Computed values

Ge6O (space group P-31m), under 20 GPa / PET-OMat-S (machine-learned potential) / volume 14.7 Å³ per atom
EuNi2As2 (space group I4/mmm) / PBE / volume 17.1 Å³ per atom
La3InB (space group Pm-3m) / PET-OMat-S (machine-learned potential) / volume 30.3 Å³ per atom
Ni2InSb (space group Fm-3m), at 4 GPa / MACE-MPA-0 (machine-learned potential) / volume 15.9 Å³ per atom
Sn2HfNbO6 (space group P4/mmm) / PBEsol / volume 13.4 Å³ per atom
Nb3Ta3PtAl (space group R3) / PBEsol / volume 16.9 Å³ per atom
Co3PdGeSi3 (space group Pm) / PBEsol / volume 12.5 Å³ per atom
VNbCB (space group R3m), uniaxially strained by +2% along [0001] / PET-MAD-S 1.6 (machine-learned potential) / volume 10.7 Å³ per atom